DFT results

With PBE0-D3(BJ)//ωB97X-D3(BJ), we obtain for the gas-phase dissociative electron attachment e⁻ + Cr(acac) → Cr⁻ + acac (acac: acetylacetonato) (remark: not checked against measurements) a thermodynamic threshold (T = 0 K) of 2.99 eV. With r2SCAN ΔSCF on r2SCAN+rVV10 geometries, we obtain for an S atom (in C4H9S; bonded to C, and to 2 Ru of the surface) of reacted BuSH (split into C4H9S (on Ru) and H (on Ru)) on bare RuAl(110) surface (coverage 1.00 per nm²) (remark: not checked against measurements; other products may be lower) a core-level S 2p3/2 binding-energy shift (relative to S bonded to H and C in gaseous BuSH, after adding the adsorbate-free surface's work function) of -2.03 eV, an initial-state part of the S 2p3/2 shift (relative to S bonded to H and C in gaseous BuSH, after adding the adsorbate-free surface's work function) of 1.62 eV and a final-state (screening) part of the S 2p3/2 shift (relative to S bonded to H and C in gaseous BuSH, after adding the adsorbate-free surface's work function) of -3.65 eV.